Within HSE, a (0 0 1)-oriented LiSrP3O9 surface (P-1, no. 2) (terminated by O over O and Sr, from the bulk band edges) is found to have an EA of 1.44 eV.

The (101) surface of MgHfN2 (I41/amd) (ending in MgN over HfN, from the bulk band edges) was studied in r²SCAN, where its EA equals 3.02 eV.

The (11-20) facet of lanthanum aluminum titanium sulfide (La3AlTiS7) (P6_3, no. 173) (terminated by La over LaS2, from the bulk band edges) was studied in r²SCAN, where its EA equals 2.50 eV.

The (0 1 0) facet of barium tin sulfide (BaSn2S5) (Pccn, no. 56) (terminated by S over Sn, from the bulk band edges) was studied in HSE, where its EA equals 4.23 eV.